Simulation summary

| crystal | symmetry | case | functional | calculated band gap [eV] | observed |
|---|---|---|---|---|---|
| TiO2 (titanium(IV) oxide) | P6422, #181 | - | r2SCANh | 4.74 | TiO2 (anatase, I41/amd): band gap 3.2 eV (bulk value) |
| O4SiSn | Cmmm, #65 | (001)-plane biaxial strain: +1%, cell clamped out of plane | GGA-PBEsol | 1.83 | - |
| Al2AsGaP2 | Cm, #8 | (001)-plane biaxial strain: +3%, cell clamped out of plane | RPBE | 1.33 | - |
| MgO3Sn2 | - | nanosheet | LDA | 2.26 | - |
| rhombohedral germanium(II) telluride | - | (0001)-plane biaxial strain: +1% | GGA-PBE | 0.47 | unstrained GeTe (R3m): optical gap 0.5 eV |
| Ba6LiN2Na | P-6m2, #187 | (0001)-plane biaxial strain: +1% | GGA-PBEsol | 0.00 | - |
| InGaPSb | R3m | - | TPSS | 0.00 | - |
| SrSnO3 | P4/mbm | -2.25% biaxial strain in the (001) plane, other dimensions held | HSE06@PBE | 3.43 | SrSnO3 (Pnma): optical gap 3.88 eV (298 K, direct allowed transition, undoped, UV-visible absorption) |